Co8RhPt (P4/m) | PBEsol+SOC | average DOS within approximately ±0.4 eV of the Fermi level: 1.253 states/eV per atom | largest single-site spin moment (m_max): 1.723 μB | largest single-atom μ_orb (magnitude): 0.078 μB
Ga3AlSbP2N (Pmm2) | GGA-PBEsol | average DOS within approximately ±0.4 eV of the Fermi level: 0.119 states/eV per atom | arithmetic mean of the Voigt and Reuss shear moduli: 43.42 GPa | polycrystalline Young's modulus (Hill): 110.9 GPa | max. Γ phonon freq. (computed cell): 516.3 1/cm | formation energy referenced to the Pmm2 phases of Ga3AlSb3N and Ga3AlP3N: 5.481 meV/atom | Poisson's ratio (Voigt–Reuss–Hill average): 0.277
YbCo2 (I41/amd) | PBEsol+SOC (remark: 4f moments left out) | average DOS within approximately ±0.4 eV of the Fermi level: 1.239 states/eV per atom | largest single-site spin moment (m_max): 1.324 μB | largest single-atom μ_orb (magnitude): 0.107 μB
Sr2PtZnN (P4/mmm) | r²SCAN | average DOS within approximately ±0.4 eV of the Fermi level: 0.598 states/eV per atom | max. Γ phonon freq. (computed cell): 883.1 1/cm
TaMn2Ga (P4/mmm) | DFT-LDA | average DOS within approximately ±0.4 eV of the Fermi level: 0.766 states/eV per atom | spin polarisation near the Fermi level: -45.74 % | largest single-site spin moment (m_max): 1.298 μB
MnFeInGa (Pmmm) | DFT-LDA | average DOS within approximately ±0.4 eV of the Fermi level: 0.870 states/eV per atom | spin polarisation near the Fermi level: -52.40 % | largest single-site spin moment (m_max): 2.544 μB
In3NAsSb (Cm) | HSE | average DOS within approximately ±0.4 eV of the Fermi level: 0.133 states/eV per atom
Co2Pt8ZnCd (I4/mmm), at 15 GPa | HSE | average DOS within approximately ±0.4 eV of the Fermi level: 0.345 states/eV per atom | spin polarisation near the Fermi level: -4.22 % | largest single-site spin moment (m_max): 2.387 μB
Mo6AlGe (Pm-3) | r²SCAN | average DOS within approximately ±0.4 eV of the Fermi level: 0.449 states/eV per atom | max. Γ phonon freq. (computed cell): 351.6 1/cm | formation energy referenced to the Pm-3n phases of Mo3Ge and Mo3Al: -14.08 meV/atom
ZrSiTe (P4/nmm) | r2SCAN+D3(BJ) | average DOS within approximately ±0.4 eV of the Fermi level: 0.210 states/eV per atom | max. Γ phonon freq. (computed cell): 340.7 1/cm
Ca4TaNbP6 (C2) | MGGAC | average DOS within approximately ±0.4 eV of the Fermi level: 0.103 states/eV per atom
Ti3CoIr2Al6 (Cmmm) | SCAN | average DOS within approximately ±0.4 eV of the Fermi level: 0.599 states/eV per atom
NbW (Imma) | optB88-vdW | average DOS within approximately ±0.4 eV of the Fermi level: 0.695 states/eV per atom
Sn5Pb4Si3 (P3m1), on the lattice of Sn5Ge4Si3 | SCAN+rVV10 | average DOS within approximately ±0.4 eV of the Fermi level: 0.171 states/eV per atom
Ca4LaY3Zn4 (Cm) | r2SCAN+SOC | average DOS within approximately ±0.4 eV of the Fermi level: 0.877 states/eV per atom | formation energy referenced to the I4mm phases of CaLaZn and CaYZn: 8.568 meV/atom
CoSi2 (I4/mcm), on the lattice of CoGe2 | r²SCAN | average DOS within approximately ±0.4 eV of the Fermi level: 0.402 states/eV per atom | max. Γ phonon freq. (computed cell): 322.3 1/cm
La6Sb2Se3S (C2) | DFT-LDA | average DOS within approximately ±0.4 eV of the Fermi level: 0.557 states/eV per atom
AuAg2In (F222) | MS-PBEl | average DOS within approximately ±0.4 eV of the Fermi level: 0.287 states/eV per atom
Nb2Te (P4/nmm) | HSE12s | average DOS within approximately ±0.4 eV of the Fermi level: 0.563 states/eV per atom
SnGeMnTe4 (Cm) | r2SCAN+rVV10 | average DOS within approximately ±0.4 eV of the Fermi level: 0.360 states/eV per atom | spin polarisation near the Fermi level: 11.11 % | largest single-site spin moment (m_max): 4.237 μB
Hf3In (Fmmm) | HISS (remark: doubtful: the average over energy may be far from the value at the Fermi level itself, and can even change the other way) | average DOS within approximately ±0.4 eV of the Fermi level: 0.552 states/eV per atom
Ta4Si3GeS4 (I-42m) | DFT-LDA | average DOS within approximately ±0.4 eV of the Fermi level: 0.421 states/eV per atom
La10MgCd (I4/mmm) | GGA-PBEsol | average DOS within approximately ±0.4 eV of the Fermi level: 1.360 states/eV per atom
Ca6MgCd3Ga2 (I4mm) | HSE | average DOS within approximately ±0.4 eV of the Fermi level: 0.490 states/eV per atom
Cu3In2GaTe6 (Cm) | DFT-LDA | average DOS within approximately ±0.4 eV of the Fermi level: 0.170 states/eV per atom
MnGa2 (P6/mmm) | PBEsol+SOC | average DOS within approximately ±0.4 eV of the Fermi level: 0.638 states/eV per atom | largest single-site spin moment (m_max): 3.434 μB | largest single-atom μ_orb (magnitude): 0.033 μB
Ba2Sr2InGa3Al4 (I4mm) | GGA-PBEsol | average DOS within approximately ±0.4 eV of the Fermi level: 0.367 states/eV per atom
Ta8AlGaGe2 (P422) | HSEsol+SOC | average DOS within approximately ±0.4 eV of the Fermi level: 0.413 states/eV per atom | formation energy referenced to the I422 phases of Ta4AlGe and Ta4GaGe: -0.612 meV/atom
Nb5Zn (Cmmm) | OFR2 | average DOS within approximately ±0.4 eV of the Fermi level: 1.001 states/eV per atom
Ca2PdAuP2 (Amm2) | GGA-PBEsol (remark: doubtful) | average DOS within approximately ±0.4 eV of the Fermi level: 0.278 states/eV per atom
YRh2Ga2C (Fmmm) | OFR2 | average DOS within approximately ±0.4 eV of the Fermi level: 0.600 states/eV per atom
SnGe5P6 (Cm), at 3 GPa | r²SCAN | average DOS within approximately ±0.4 eV of the Fermi level: 0.073 states/eV per atom